With r2SCAN meta-GGA, we obtain for Pb3S2Se (space group P4/mmm) a volume of 28 Å³ per atom.